compound; symmetry; theory; remark; mixing enthalpy with respect to P4/mmm PbSnTe2 and P4/mmm PbSnSe2 [meV per atom]
tetragonal ordered PbSnTe0.5Se1.5; I4/mmm, tetragonal; SCAN; doubtful: it includes the strain energy of another functional's geometry; 29.04
tetragonal PbSnTeSe; P4/mmm, tetragonal; DFT (PBEsol); -; 46.13